Simulation summary

The point defect Te<sub>i</sub> in cadmium(II) telluride (CdTe) (charge +2, atom: Cd with 4 Te at 2.74 to 3.20 Å, 3.2 Å from the defect) was studied in PBEsol ΔSCF on r2SCAN geometries (remark: such values missed their lab check, which had only other elements; metastable, as the same atoms form a lower defect), where its core-level Cd 3d binding-energy shift (relative to the perfect crystal) equals 0.84 eV.